First-principles data

1. Ni2In3Au5Ag2 (space group Imm2): DFT-PBEsol density of states within about 0.4 eV of the Fermi energy 0.435 states/eV per atom
2. trigonal Mo2Ru3Co2 (space group P3m1, trigonal): DFT-PBEsol density of states within about 0.4 eV of the Fermi energy 1.057 states/eV per atom, spin polarisation of the electronic states near the Fermi level -7.10 %, maximum spin magnetic moment on a single atom 1.557 μ_B
3. NbSn5 (space group Pmma): HISS density of states within about 0.4 eV of the Fermi energy 0.345 states/eV per atom
4. tetragonal Cs2NaNbOF5 (space group I4mm, tetragonal), Ta-for-Nb substitution (Ta_Nb), 1 out of 4: DFT-r2SCAN density of states within about 0.4 eV of the Fermi energy 0.279 states/eV per atom
5. hR6-calcium disilicide: OFR2 density of states within about 0.4 eV of the Fermi energy 0.166 states/eV per atom
6. rhombohedral Ba2NiGe (space group R3m, rhombohedral), neutral vacant Ba site (Va_Ba) (site 2 of 2), 28 atoms/cell: DFT-r2SCAN density of states within about 0.4 eV of the Fermi energy 0.885 states/eV per atom
7. orthorhombic CuPSe (space group Pnma, orthorhombic), Ni-for-Cu substitution (Ni_Cu), 1 out of 8: DFT-HSE06 density of states within about 0.4 eV of the Fermi energy 0.133 states/eV per atom
8. tetragonal Sc4IrPd3 (space group P4/mmm, tetragonal), neutral Ir antisite on the Sc site (Ir_Sc) (next to 4 Ir, 4 Pd and 6 Sc), 32 atoms/cell: r²SCAN+SOC density of states within about 0.4 eV of the Fermi energy 0.609 states/eV per atom
9. tetragonal Hf2TiTaN (space group P4/mmm, tetragonal), neutral vacant Ta site (Va_Ta), 40 atoms/cell: DFT-r2SCAN density of states within about 0.4 eV of the Fermi energy 0.678 states/eV per atom
10. monoclinic SrPt3P (space group C2/m, monoclinic): SCAN+rVV10 density of states within about 0.4 eV of the Fermi energy 0.401 states/eV per atom
11. YRu6P4 (space group P-6m2), neutral P vacancy (6-fold site), 33-atom cell: HSEsol (remark: doubtful: the average over energy may be far from the value at the Fermi level itself, and can even change the other way) density of states within about 0.4 eV of the Fermi energy 0.354 states/eV per atom
12. Ti4Al3 (space group Cmmm), neutral Ti vacancy (15-fold site), 28-atom cell: DFT-PBEsol density of states within about 0.4 eV of the Fermi energy 0.795 states/eV per atom
13. Ti3Bi (space group C2/c), Zr substituting for Ti (10-fold site), 1 in 24: DFT-PBEsol density of states within about 0.4 eV of the Fermi energy 1.061 states/eV per atom
14. cubic HfTaFe4 (space group F-43m, cubic), Al-for-Fe substitution (Al_Fe), 1 out of 16: r²SCAN+rVV10 density of states within about 0.4 eV of the Fermi energy 0.634 states/eV per atom, spin polarisation of the electronic states near the Fermi level 6.21 %, maximum spin magnetic moment on a single atom 2.346 μ_B
15. ZrCu4Al (space group F-43m), Sn substituting for Al, 1 in 4: SCAN+rVV10 density of states within about 0.4 eV of the Fermi energy 0.566 states/eV per atom
16. PtPd3As (space group C2/m): DFT-r2SCAN density of states within about 0.4 eV of the Fermi energy 0.478 states/eV per atom
17. orthorhombic La2Ir4Ge3Si (space group C222, orthorhombic): SOGGA11 density of states within about 0.4 eV of the Fermi energy 0.531 states/eV per atom
18. SrMg2PtIn (space group I4mm), Ag substituting for In, 1 in 5: DFT-PBEsol density of states within about 0.4 eV of the Fermi energy 0.504 states/eV per atom
19. rocksalt scandium monoselenide, Re-for-Sc substitution (Re_Sc), 1 out of 16: rev-vdW-DF2 density of states within about 0.4 eV of the Fermi energy 0.583 states/eV per atom
20. Co2PtNi2Al5 (space group P4mm), neutral Al vacancy (next to 5 Al, 4 Co and 4 Pt), 40-atom cell: DFT-PBEsol density of states within about 0.4 eV of the Fermi energy 0.440 states/eV per atom
21. orthorhombic Au6Mg5Cu3 (space group Amm2, orthorhombic): DFT-PBEsol density of states within about 0.4 eV of the Fermi energy 0.297 states/eV per atom, ω_max(Γ) of the simulation cell 344.6 cm⁻¹
22. orthorhombic Cu3BiTe4 (space group Fmm2, orthorhombic): AM05 density of states within about 0.4 eV of the Fermi energy 0.532 states/eV per atom
23. orthorhombic Ag6CuPt7 (space group Amm2, orthorhombic): DFT-PBEsol (remark: doubtful) density of states within about 0.4 eV of the Fermi energy 0.720 states/eV per atom
24. monoclinic ordered Sn0.5Ge0.25Si0.25 (space group Cm, monoclinic), neutral vacant Sn site (Va_Sn) (next to 3 Ge and 1 Sn), 24 atoms/cell: DFT-PBEsol density of states within about 0.4 eV of the Fermi energy 0.212 states/eV per atom